{"compound": "tetragonal VGe2", "space_group": "I4/mmm", "method": "SCAN+rVV10", "density of states within about 0.2 eV of the Fermi level [states/eV per atom]": 0.406, "mean Fermi velocity [10⁵ m/s]": 5.154}
{"compound": "monoclinic Pt3Ag2Cu2", "space_group": "C2/m", "method": "HSE06", "density of states within about 0.2 eV of the Fermi level [states/eV per atom]": 0.301}
{"compound": "hexagonal CaNbB4", "space_group": "P6/mmm", "method": "LDA", "density of states within about 0.2 eV of the Fermi level [states/eV per atom]": 0.317}
{"compound": "orthorhombic VTiTaGe3", "space_group": "Imm2", "system": "under an applied pressure of 10 GPa", "method": "optB88-vdW", "density of states within about 0.2 eV of the Fermi level [states/eV per atom]": 0.787}
{"compound": "tetragonal Ta5Se4", "space_group": "I4/m", "method": "r2SCAN", "density of states within about 0.2 eV of the Fermi level [states/eV per atom]": 0.472, "shear modulus (Hill average) [GPa]": 58.51, "Young's modulus (Hill average) [GPa]": 154.4, "elastic constant C11 [GPa]": 192.0, "elastic constant C12 [GPa]": 127.2, "elastic constant C13 [GPa]": 99.80}
{"compound": "Ru3Ni2Al5", "space_group": "P2/m", "method": "PBEsol", "density of states within about 0.2 eV of the Fermi level [states/eV per atom]": 0.243}
{"compound": "Sr2Pd4As3Sb", "space_group": "P-4m2", "method": "HSE06", "density of states within about 0.2 eV of the Fermi level [states/eV per atom]": 0.371}
{"compound": "tetragonal Zr4AuCu", "space_group": "I422", "method": "r2SCAN", "density of states within about 0.2 eV of the Fermi level [states/eV per atom]": 1.246}